Simulation summary

Formula & System & Theory & Remark & Result \\
\hline
additional O atom in a-W39Si23N38 & in one cell, at the most stable site, with nearby atoms Si 1.69, Si 1.74, W 2.17 Å away & DFT (r2SCAN) & a learned potential made the glass & O vib. freq. (lowest of 3, fixed host) 431 cm⁻¹; O vibrational frequency (host atoms fixed, middle of three modes) 478 cm⁻¹; highest of the three local vibrational mode (LVM) frequencies of O in the frozen host 755 cm⁻¹ \\
the reaction Mo(C6H6)2(g) + 2/3 Si3H8(g) → MoSi2(s) + C6H6(g) + 3 C2H2(g) + 8/3 H2(g) & - & r2SCAN+rVV10//rev-vdW-DF2 & this method missed its lab check, putting depositions too far uphill & ΔE_el for the reaction 4.04 eV; Gibbs free energy change at 200 °C for gaseous reactants and products each at 1 bar 0.33 eV; Gibbs free energy change at 300 °C for gaseous reactants and products each at 1 bar -0.36 eV; Gibbs free energy change at 400 °C for gaseous reactants and products each at 1 bar -1.06 eV \\
isolated Au adatom on Hf(0001) at an A step (square microfacet) & - & transition-state theory on r2SCAN+rVV10 with PBEsol's prefactor & this method missed its lab check on barriers; the slab's magnetism may be an artefact; the prefactor is assumed, and may be tenfold off & step-edge exchange rate per path for adatom descent at 25 °C 0.00021 s⁻¹; step-edge exchange rate per path for adatom descent at 100 °C 0.31 s⁻¹; step-edge exchange rate per path for adatom descent at 250 °C 1300 s⁻¹; step-edge exchange rate per path for adatom descent at 400 °C 140000 s⁻¹ \\
aminated m-HfO2(001) (μ-NH2: 3.8 per nm², μ-OH: 3.8 per nm²) & recoil ejection of O from the surface, kick along the outward normal to the O atom, which has 2 O-Hf bonds to the surface and lies 1.25 Å below the highest atom, 1.06 nm² cell at 0 K, one trajectory after a recoil of 11.03 eV & r2SCAN molecular dynamics & - & ΔE_pot(t = 55.24 fs) 9.16 eV; ΔE_pot(t = 67.24 fs) 9.27 eV \\